Computed values

Formula  Method  Remark  Shortest O–Ir bond length between adsorbate and surface [Å]  O–O bond distance in the adsorbate [Å]  d(O–H) in the adsorbate [Å]
OOH adsorbed on Ir(111)  rev-vdW-DF2  some starts fell apart, so it may be short-lived  1.94  1.47  0.98